orthorhombic SnZnBa6O2 (Pmma, No. 51), (010) surface plane
functional: r2SCAN
remark: on the Ba side of (010), with the saddle 0.23 eV below the gas
DFT-r2SCAN reaction barrier for NH3 dissociation starting from the free molecule and clean surface: 0.00 eV

TiMnNi4Cu3Al5 (R3m), (11-20) surface
functional: r2SCAN
remark: on (11−20), with the saddle 0.51 eV below the gas
DFT-r2SCAN reaction barrier for NH3 dissociation starting from the free molecule and clean surface: 0.00 eV